DFT results

Task: estimate the DFT-r2SCAN result for a Ba–Lu defect pair (Ba_Hf–Lu_Hf) in baddeleyite-type HfO₂ (remark: the host may rearrange around Ba_Hf–Lu_Hf(-1); the host may rearrange around Ba_Hf(0)).
Answer: binding energy (positive if they attract) (Ba_Hf(0) + Lu_Hf(-1) → Ba_Hf–Lu_Hf(-1)) 0.31 eV